At the DFT-HSE06 level, F interstitial in amorphous Ga-Zn-O (Ga:Zn = 1:5) (EF = E_CBM, μ = ½E(F2)) (remark: a learned potential made the glass; not checked against measurements) shows a σ(E_f) over sites, q = -1 of 0.26 eV. At the r²SCAN+rVV10 level, rutile TiO2 with 2 Ti replaced by Y and 1 oxygen vacancy in a supercell of 24 formula units (energetically most favorable arrangement found, stress-free (P1), referred to the ideal rutile cell with a ≤ b) (remark: not checked against measurements; the rutile cell can't hold a distortion that may lower it; undoped rutile TiO2 comes out much too soft; includes local shifts around the defects) shows an average a-axis polar displacement of titanium atoms of 0.018 Å, a mean Ti polar displacement along the b axis of 0.029 Å and an average polar shift of Ti in the c direction of 0.005 Å. At the PBE0-D3(BJ) level, gaseous HfCl2(NH2)2 shows an interatomic distance between the central hafnium atom and the chlorine atom of the ligand of 2.343 Å, an interatomic distance between the central hafnium atom and the nitrogen atom of the ligand of 1.999 Å, a central Hf atomic charge from intrinsic atomic orbitals of 1.37 e and a QTAIM atomic charge q(Hf) at the central atom of 2.48 e. At the HSE06 on r²SCAN geometries level, a Zn atom (bonded to 4 O at 1.90 to 2.08 Å) in amorphous In-Ga-Zn oxide (In:Ga:Zn = 1:1:4) (defect-free, quenched sample 3) (remark: such values missed their lab check; a learned potential made the glass) shows a ⁶⁷Zn C_Q of 21.3 MHz. At the RPBE//r²SCAN+rVV10 level, initially bare Si0.5Ge0.5(100), with buckled dimers (p(2×2)), after adsorbing 6.5 Br per nm² (1.23 nm² slab cell) (remark: one random arrangement of the alloy; r2SCAN+rVV10 missed its lab check on level shifts) shows a change in vacuum level on surface modification, aligned to the potential in the slab interior of 0.77 eV. According to HSE06 on r²SCAN geometries, a Zn atom (bonded to 4 O; 2.52 Å from the defect) at interstitial H (charge +1; as a hydroxyl; nearest metals Zn at 2.2 Å, Zn at 2.5 Å, In at 2.6 Å, In at 2.7 Å and Ga at 2.9 Å) in amorphous InGaZnO_x (In/Ga/Zn molar ratio 5/1/6) (remark: such values missed their lab check; a learned potential made the glass) has a ⁶⁷Zn C_Q of 29.5 MHz. According to r²SCAN+rVV10, one Ne atom in organosilicate glass (SiCOH) with two methyl groups to three Si (modelled as Si27C18O45H54) (at one cell's lowest site, centred 3.18 Å from the nearest atom of the undisturbed glass, closest contact Ne to H 3.13 Å, at rest) (remark: the glass is a bond-switching model) has a Bader charge on Ne of -0.01 e, a maximum displacement d_max of any glass atom of 0.05 Å and a ΔE_strain of the amorphous host of 0.00 eV. At the RPBE//r²SCAN+rVV10 level, the etch step *Ru + *Br → RuBr(g) (the Ru is an adatom, and takes Br from the terrace) on Ru(0001) with a terrace Br density of 1.0 per nm² (1.01 nm² slab cell) (remark: not checked against measurements; a structure isn't fully relaxed; its electronic state is in doubt; the open-shell product is less sure) shows a product desorption energy of 4.26 eV. At the DFT (LDA) level, wurtzite Al0.67Sc0.33N doped with Be on 12.5% of cation sites and charge-compensated by vacancies on 4.17% of the N sites (fully relaxed, single Al26Sc16Be6N46 SQS) shows a static dielectric constant perpendicular to c at fixed strain of 10.24 and a static relative permittivity εr along c at constant strain of 16.43. At the DFT-PBEsol level, the surface step with line direction [001] on the (110) plane of tungsten disilicide (WSi2) (C11b structure, unreconstructed, one layer high, from the vicinal (310) surface with terraces 4.5 Å wide) (remark: the same calculation in r2SCAN+rVV10 missed its lab check) shows a ledge formation energy per edge repeat unit of 1363 meV and an E_step per unit length of 174.3 meV/Å. According to r²SCAN+rVV10, monoclinic (P21/c) ZrO2 with Ca on 3.12% of the cation sites and compensating vacancies on 1.56% of the O sites (clamped to the polar phase's (001) plane at 0% biaxial strain, in its own lowest orientation, one quasi-random Zr31CaO63 cell) has a mass density of 5.757 g/cm³ and an effective IR-active phonon frequency of 348 cm⁻¹. According to RPBE at r²SCAN's lattice, O on N's site next to a vacancy of Al in wurtzite AlN [P63mc] (charge -2, Cs symmetry, atom: the defect's O, with 3 Al as neighbours) has a largest wavenumber from the one-atom partial Hessian (rest of the lattice frozen) of 615 cm⁻¹. At the B2GP-PLYP-D3(BJ)//ωB97X-D3(BJ) level, dissociative electron capture by CrCl yielding Cr⁻ + Cl in the gas phase (remark: not checked against measurements) shows a thermochemical threshold Eth(0 K) of 3.37 eV. At the RPBE//r²SCAN+rVV10 level, the etch step *HfF2 + HF(g) → *HfF2-F + H (on 1 O) (HF splitting its H-F bond) on fluorinated monoclinic HfO2(001), with 7.6 bridging F per nm² (1.06 nm² slab cell) (remark: not checked against measurements; the surface is metastable, as it has a lower form) shows an energy of the product relative to the separated reactants of -0.99 eV. According to HISS + transition-state theory with a kT/h prefactor, the •Ga≡N3 defect near the interface of SiO2 on polar-face GaN (0.7 Å into the GaN from interface 1, the Ga face, (0001), of GaN against SiO2, total charge 0, reaction: Ga• + H2 → Ga-H + H) (remark: one path at one site in one model; the released atom ends up bonded, not free; an end point may not be fully relaxed; not checked against measurements) has a log10(kf/s⁻¹) with zero-point energy correction at 125 °C of 2.7, a log10(kf/s⁻¹) with zero-point energy correction at 400 °C of 7.1, a decadic logarithm of the ZPVE-corrected rate constant of the reverse reaction in s⁻¹ at 125 °C of 8.5 and a decadic logarithm of the ZPVE-corrected rate constant of the reverse reaction in s⁻¹ at 400 °C of 10.6. According to r²SCAN+rVV10, Mo(C6H6)2 adsorbed on TiN(111), with a full layer of O in the places of the next N, and H on one O in three (coverage 1.08 per nm², intact) (remark: not checked against measurements; an idealized termination) has an adsorption energy (negative if bound) of -1.01 eV.